Calculated properties

When the coherent twin boundary on (111) in Ru (Fm-3m) (under 3% tensile strain along the plane's normal, counting the work against that constant stress) is calculated with PBEsol on r²SCAN geometries (remark: not checked against measurements), the planar fault energy is -166 mJ/m².
When a lattice vacancy in diamond-cubic germanium (Fd-3m) (total spin moment of 2 μB in the -2 charge state and 1 μB in the -3 charge state) is calculated with HISS + one-dimensional multiphonon theory with HSE06 coupling (remark: the spin is unsure; from an extrapolated curve; other routes probably dominate; such values missed their lab check badly, and real capture can be far faster), the electron capture cross section by direct multiphonon emission at room temperature for the defect in charge state -2 is 3.3e-17 cm².